First-principles data

neutral Zr atom interacting with a neutral Sn atom in vacuum, lowest-energy electronic solution found, vs. two non-interacting atoms | scalar-relativistic r2SCAN (remark: not checked against measurements; r2SCAN's free Zr atom has a configuration that isn't the lowest in CCSD(T)) | interatomic potential energy U(r) at r = 1.8 Å: 8.605 eV | interatomic potential energy U(r) at r = 2 Å: 2.501 eV | interatomic potential energy U(r) at r = 2.2 Å: -0.347 eV | interatomic potential energy U(r) at r = 2.4 Å: -1.518 eV
neutral Na atom interacting with a neutral Ta atom in vacuum, lowest-energy electronic solution found, vs. two non-interacting atoms | scalar-relativistic MP2 (remark: not checked against measurements) | interatomic potential energy U(r) at r = 0.6 Å: 630.8 eV | interatomic potential energy U(r) at r = 0.7 Å: 358.9 eV | interatomic potential energy U(r) at r = 0.8 Å: 217.1 eV
neutral Kr atom interacting with a neutral Ta atom in vacuum, lowest-energy electronic solution found, vs. two non-interacting atoms | scalar-relativistic ωB97M-V (remark: not checked against measurements; lacks spin-orbit coupling, which matters here) | interatomic potential energy U(r) at r = 1.8 Å: 9.646 eV | interatomic potential energy U(r) at r = 2 Å: 4.449 eV | interatomic potential energy U(r) at r = 2.2 Å: 2.067 eV | interatomic potential energy U(r) at r = 2.4 Å: 1.003 eV | interatomic potential energy U(r) at r = 2.6 Å: 0.527 eV | interatomic potential energy U(r) at r = 2.8 Å: 0.296 eV
neutral Cl atom interacting with a neutral Xe atom in vacuum, lowest-energy electronic solution found, vs. two non-interacting atoms | scalar-relativistic r2SCAN (remark: not checked against measurements) | interatomic potential energy U(r) at r = 2 Å: 4.002 eV | interatomic potential energy U(r) at r = 2.2 Å: 1.611 eV | interatomic potential energy U(r) at r = 2.4 Å: 0.482 eV | interatomic potential energy U(r) at r = 2.6 Å: -0.002 eV | interatomic potential energy U(r) at r = 2.8 Å: -0.172 eV
neutral Cu atom interacting with a neutral Ge atom in vacuum, lowest-energy electronic solution found, vs. two non-interacting atoms | scalar-relativistic CCSD(T) (remark: not checked against measurements) | interatomic potential energy U(r) at r = 1.5 Å: 7.070 eV | interatomic potential energy U(r) at r = 1.6 Å: 3.457 eV | interatomic potential energy U(r) at r = 1.8 Å: -0.310 eV | interatomic potential energy U(r) at r = 2 Å: -1.715 eV
neutral V atom interacting with a neutral Tl atom in vacuum, lowest-energy electronic solution found, vs. two non-interacting atoms | scalar-relativistic Hartree-Fock (remark: not checked against measurements; lacks spin-orbit coupling, which matters here) | interatomic potential energy U(r) at r = 1.6 Å: 19.58 eV | interatomic potential energy U(r) at r = 1.8 Å: 9.434 eV | interatomic potential energy U(r) at r = 2 Å: 4.520 eV | interatomic potential energy U(r) at r = 2.2 Å: 2.161 eV | interatomic potential energy U(r) at r = 2.4 Å: 1.038 eV
an isolated pair of neutral P and Cu atoms, lowest electronic state found, relative to the separate atoms | scalar-relativistic MP2 (remark: not checked against measurements) | interatomic potential energy U(r) at r = 1.8 Å: -1.395 eV | interatomic potential energy U(r) at r = 2 Å: -2.046 eV
neutral Rh atom interacting with a neutral Tl atom in vacuum, lowest-energy electronic solution found, vs. two non-interacting atoms | scalar-relativistic MP2 (remark: not checked against measurements; lacks spin-orbit coupling, which matters here) | interatomic potential energy U(r) at r = 1.1 Å: 193.3 eV | interatomic potential energy U(r) at r = 1.2 Å: 125.5 eV | interatomic potential energy U(r) at r = 1.3 Å: 81.23 eV | interatomic potential energy U(r) at r = 1.4 Å: 51.86 eV | interatomic potential energy U(r) at r = 1.5 Å: 32.28 eV | interatomic potential energy U(r) at r = 1.6 Å: 19.51 eV
neutral Mn atom interacting with a neutral Rb atom in vacuum, lowest-energy electronic solution found, vs. two non-interacting atoms | scalar-relativistic CCSD(T) (remark: not checked against measurements) | interatomic potential energy U(r) at r = 0.8 Å: 308.9 eV | interatomic potential energy U(r) at r = 0.9 Å: 187.3 eV | interatomic potential energy U(r) at r = 1 Å: 119.7 eV | interatomic potential energy U(r) at r = 1.1 Å: 77.47 eV | interatomic potential energy U(r) at r = 1.2 Å: 51.27 eV | interatomic potential energy U(r) at r = 1.3 Å: 34.46 eV
neutral C atom interacting with a neutral Sb atom in vacuum, lowest-energy electronic solution found, vs. two non-interacting atoms | scalar-relativistic MP2 (remark: not checked against measurements) | interatomic potential energy U(r) at r = 1.1 Å: 33.96 eV | interatomic potential energy U(r) at r = 1.2 Å: 19.99 eV | interatomic potential energy U(r) at r = 1.3 Å: 10.66 eV | interatomic potential energy U(r) at r = 1.4 Å: 4.684 eV | interatomic potential energy U(r) at r = 1.5 Å: 1.121 eV | interatomic potential energy U(r) at r = 1.6 Å: -0.860 eV
neutral He atom interacting with a neutral Y atom in vacuum, lowest-energy electronic solution found, vs. two non-interacting atoms | scalar-relativistic Hartree-Fock (remark: not checked against measurements) | interatomic potential energy U(r) at r = 0.3 Å: 707.9 eV | interatomic potential energy U(r) at r = 0.35 Å: 513.6 eV | interatomic potential energy U(r) at r = 0.4 Å: 380.0 eV | interatomic potential energy U(r) at r = 0.45 Å: 283.8 eV | interatomic potential energy U(r) at r = 0.5 Å: 213.9 eV | interatomic potential energy U(r) at r = 0.6 Å: 126.1 eV
neutral Zr atom interacting with a neutral Tc atom in vacuum, lowest-energy electronic solution found, vs. two non-interacting atoms | scalar-relativistic MP2 (remark: not checked against measurements; less sure, as one determinant describes the pair poorly) | interatomic potential energy U(r) at r = 0.45 Å: 3501.8 eV | interatomic potential energy U(r) at r = 0.5 Å: 2512.1 eV
neutral Y atom interacting with a neutral Hg atom in vacuum, lowest-energy electronic solution found, vs. two non-interacting atoms | scalar-relativistic MP2 (remark: not checked against measurements) | interatomic potential energy U(r) at r = 0.35 Å: 10551.1 eV | interatomic potential energy U(r) at r = 0.4 Å: 7274.9 eV | interatomic potential energy U(r) at r = 1.1 Å: 171.4 eV | interatomic potential energy U(r) at r = 1.2 Å: 112.4 eV | interatomic potential energy U(r) at r = 1.3 Å: 74.98 eV | interatomic potential energy U(r) at r = 1.4 Å: 50.66 eV
an isolated pair of neutral P and Tl atoms, lowest electronic state found, relative to the separate atoms | scalar-relativistic MP2 (remark: not checked against measurements) | interatomic potential energy U(r) at r = 0.5 Å: 1759.7 eV | interatomic potential energy U(r) at r = 0.6 Å: 995.5 eV | interatomic potential energy U(r) at r = 0.7 Å: 600.5 eV | interatomic potential energy U(r) at r = 0.8 Å: 365.9 eV | interatomic potential energy U(r) at r = 0.9 Å: 224.4 eV
neutral Ge atom interacting with a neutral Tc atom in vacuum, lowest-energy electronic solution found, vs. two non-interacting atoms | scalar-relativistic Hartree-Fock (remark: not checked against measurements) | interatomic potential energy U(r) at r = 1.3 Å: 44.02 eV | interatomic potential energy U(r) at r = 1.4 Å: 28.84 eV | interatomic potential energy U(r) at r = 1.5 Å: 18.60 eV | interatomic potential energy U(r) at r = 1.6 Å: 11.80 eV | interatomic potential energy U(r) at r = 1.8 Å: 4.516 eV | interatomic potential energy U(r) at r = 2 Å: 1.141 eV
neutral B atom interacting with a neutral Sn atom in vacuum, lowest-energy electronic solution found, vs. two non-interacting atoms | scalar-relativistic PBE0 (remark: not checked against measurements) | interatomic potential energy U(r) at r = 0.9 Å: 72.13 eV | interatomic potential energy U(r) at r = 1 Å: 46.77 eV | interatomic potential energy U(r) at r = 1.1 Å: 30.66 eV | interatomic potential energy U(r) at r = 1.2 Å: 19.93 eV | interatomic potential energy U(r) at r = 1.3 Å: 12.55 eV | interatomic potential energy U(r) at r = 1.4 Å: 7.428 eV
an isolated pair of neutral Se and Te atoms, lowest electronic state found, relative to the separate atoms | scalar-relativistic Hartree-Fock (remark: not checked against measurements) | interatomic potential energy U(r) at r = 2.2 Å: -0.916 eV
neutral K atom interacting with a neutral Os atom in vacuum, lowest-energy electronic solution found, vs. two non-interacting atoms | scalar-relativistic CCSD(T) (remark: not checked against measurements; lacks spin-orbit coupling, which matters here) | interatomic potential energy U(r) at r = 1.6 Å: 9.820 eV | interatomic potential energy U(r) at r = 1.8 Å: 4.065 eV | interatomic potential energy U(r) at r = 2 Å: 1.692 eV | interatomic potential energy U(r) at r = 2.2 Å: 0.278 eV | interatomic potential energy U(r) at r = 2.4 Å: -0.528 eV
an isolated pair of neutral P and Lu atoms, lowest electronic state found, relative to the separate atoms | scalar-relativistic PBE0 (remark: not checked against measurements) | interatomic potential energy U(r) at r = 0.6 Å: 816.8 eV | interatomic potential energy U(r) at r = 0.7 Å: 479.1 eV | interatomic potential energy U(r) at r = 0.8 Å: 297.0 eV | interatomic potential energy U(r) at r = 0.9 Å: 188.4 eV | interatomic potential energy U(r) at r = 1 Å: 119.6 eV | interatomic potential energy U(r) at r = 1.1 Å: 75.79 eV
neutral Br atom interacting with a neutral La atom in vacuum, lowest-energy electronic solution found, vs. two non-interacting atoms | scalar-relativistic LDA (remark: not checked against measurements) | interatomic potential energy U(r) at r = 0.3 Å: 11367.4 eV | interatomic potential energy U(r) at r = 0.35 Å: 7715.4 eV | interatomic potential energy U(r) at r = 0.4 Å: 5274.2 eV | interatomic potential energy U(r) at r = 0.45 Å: 3731.2 eV | interatomic potential energy U(r) at r = 0.5 Å: 2736.1 eV | interatomic potential energy U(r) at r = 0.6 Å: 1578.9 eV
neutral Ni atom interacting with a neutral Y atom in vacuum, lowest-energy electronic solution found, vs. two non-interacting atoms | scalar-relativistic ωB97M-V (remark: not checked against measurements) | interatomic potential energy U(r) at r = 0.25 Å: 11062.3 eV | interatomic potential energy U(r) at r = 0.3 Å: 7197.8 eV | interatomic potential energy U(r) at r = 0.35 Å: 4788.8 eV | interatomic potential energy U(r) at r = 0.4 Å: 3338.1 eV | interatomic potential energy U(r) at r = 0.45 Å: 2388.4 eV | interatomic potential energy U(r) at r = 0.5 Å: 1739.3 eV
an isolated pair of neutral Sb and Hf atoms, lowest electronic state found, relative to the separate atoms | scalar-relativistic ωB97M-V (remark: not checked against measurements; lacks spin-orbit coupling, which matters here) | interatomic potential energy U(r) at r = 1.8 Å: 9.232 eV | interatomic potential energy U(r) at r = 2 Å: 2.085 eV | interatomic potential energy U(r) at r = 2.2 Å: -1.074 eV | interatomic potential energy U(r) at r = 2.4 Å: -2.114 eV
neutral Pd atom interacting with a neutral Ta atom in vacuum, lowest-energy electronic solution found, vs. two non-interacting atoms | scalar-relativistic r2SCAN (remark: not checked against measurements) | interatomic potential energy U(r) at r = 0.4 Å: 7572.6 eV | interatomic potential energy U(r) at r = 0.45 Å: 5244.0 eV | interatomic potential energy U(r) at r = 0.5 Å: 3689.4 eV | interatomic potential energy U(r) at r = 0.6 Å: 1971.9 eV | interatomic potential energy U(r) at r = 0.7 Å: 1122.0 eV | interatomic potential energy U(r) at r = 0.8 Å: 651.1 eV
neutral Ni atom interacting with a neutral Ta atom in vacuum, lowest-energy electronic solution found, vs. two non-interacting atoms | scalar-relativistic ωB97M-V (remark: not checked against measurements) | interatomic potential energy U(r) at r = 0.8 Å: 392.3 eV | interatomic potential energy U(r) at r = 0.9 Å: 225.6 eV
an isolated pair of neutral Cr and Pb atoms, lowest electronic state found, relative to the separate atoms | scalar-relativistic CCSD(T) (remark: not checked against measurements; lacks spin-orbit coupling, which matters here) | interatomic potential energy U(r) at r = 1.6 Å: 16.26 eV | interatomic potential energy U(r) at r = 1.8 Å: 6.394 eV | interatomic potential energy U(r) at r = 2 Å: 2.053 eV | interatomic potential energy U(r) at r = 2.2 Å: 0.118 eV | interatomic potential energy U(r) at r = 2.4 Å: -0.830 eV
neutral B atom interacting with a neutral Kr atom in vacuum, lowest-energy electronic solution found, vs. two non-interacting atoms | scalar-relativistic r2SCAN (remark: not checked against measurements) | interatomic potential energy U(r) at r = 0.9 Å: 68.55 eV | interatomic potential energy U(r) at r = 1 Å: 44.69 eV | interatomic potential energy U(r) at r = 1.1 Å: 29.06 eV | interatomic potential energy U(r) at r = 1.2 Å: 18.97 eV | interatomic potential energy U(r) at r = 1.3 Å: 12.51 eV | interatomic potential energy U(r) at r = 1.4 Å: 8.365 eV
neutral H atom interacting with a neutral Rb atom in vacuum, lowest-energy electronic solution found, vs. two non-interacting atoms | scalar-relativistic ωB97M-V (remark: not checked against measurements) | interatomic potential energy U(r) at r = 0.6 Å: 62.69 eV | interatomic potential energy U(r) at r = 0.7 Å: 39.26 eV | interatomic potential energy U(r) at r = 0.8 Å: 25.72 eV | interatomic potential energy U(r) at r = 0.9 Å: 17.35 eV | interatomic potential energy U(r) at r = 1 Å: 12.02 eV | interatomic potential energy U(r) at r = 1.1 Å: 8.290 eV
an isolated pair of neutral F and Sr atoms, lowest electronic state found, relative to the separate atoms | scalar-relativistic MP2 (remark: not checked against measurements) | interatomic potential energy U(r) at r = 0.45 Å: 962.8 eV | interatomic potential energy U(r) at r = 0.5 Å: 719.9 eV | interatomic potential energy U(r) at r = 0.6 Å: 419.4 eV | interatomic potential energy U(r) at r = 0.7 Å: 244.3 eV | interatomic potential energy U(r) at r = 0.8 Å: 141.6 eV | interatomic potential energy U(r) at r = 0.9 Å: 83.21 eV
neutral O atom interacting with a neutral Bi atom in vacuum, lowest-energy electronic solution found, vs. two non-interacting atoms | scalar-relativistic r2SCAN (remark: not checked against measurements; lacks spin-orbit coupling, which matters here) | interatomic potential energy U(r) at r = 1.5 Å: 2.206 eV | interatomic potential energy U(r) at r = 1.6 Å: -0.892 eV | interatomic potential energy U(r) at r = 1.8 Å: -3.381 eV
neutral Sc atom interacting with a neutral Re atom in vacuum, lowest-energy electronic solution found, vs. two non-interacting atoms | scalar-relativistic PBE0 (remark: not checked against measurements) | interatomic potential energy U(r) at r = 0.3 Å: 8889.3 eV | interatomic potential energy U(r) at r = 0.35 Å: 5938.2 eV | interatomic potential energy U(r) at r = 0.4 Å: 4067.8 eV | interatomic potential energy U(r) at r = 0.45 Å: 2845.4 eV | interatomic potential energy U(r) at r = 0.5 Å: 2040.8 eV | interatomic potential energy U(r) at r = 0.6 Å: 1120.4 eV
an isolated pair of neutral Ni and Ba atoms, lowest electronic state found, relative to the separate atoms | scalar-relativistic MP2 (remark: not checked against measurements) | interatomic potential energy U(r) at r = 0.45 Å: 3122.7 eV | interatomic potential energy U(r) at r = 0.5 Å: 2227.7 eV | interatomic potential energy U(r) at r = 0.6 Å: 1219.0 eV | interatomic potential energy U(r) at r = 0.7 Å: 713.8 eV | interatomic potential energy U(r) at r = 0.8 Å: 423.2 eV | interatomic potential energy U(r) at r = 0.9 Å: 249.8 eV
an isolated pair of neutral Cl and Pb atoms, lowest electronic state found, relative to the separate atoms | scalar-relativistic LDA (remark: not checked against measurements) | interatomic potential energy U(r) at r = 0.7 Å: 670.6 eV | interatomic potential energy U(r) at r = 0.8 Å: 406.0 eV | interatomic potential energy U(r) at r = 0.9 Å: 253.4 eV